{"formula": "Zr-Fe-Ga-Sn compound Zr6FeGaSn", "sg": "P-6, #174", "xc": "r2SCAN", "remark": "doubtful: the average over energy may be far from the value at the Fermi level itself, and can even change the other way", "density of states N(E) averaged over approximately EF ± 0.4 eV [states/eV per atom]": 0.980}
{"formula": "ZrGeO4", "sg": "P4/nbm, #125", "xc": "r2SCAN", "heat of formation [eV atom⁻¹]": -2.8}
{"formula": "chalcopyrite CuAlSe2", "sg": "I-42d", "xc": "LDA", "calculated maximum gap around the Fermi energy [eV]": 0.906, "calculated gap between the highest occupied and lowest unoccupied levels [eV]": 0.906, "experiment": "band gap = 2.7 eV"}
{"formula": "Pd-Ni-Au compound Pd2NiAu", "sg": "R-3m, #166", "xc": "PBEsol", "calculated band gap Eg [eV]": 0.0}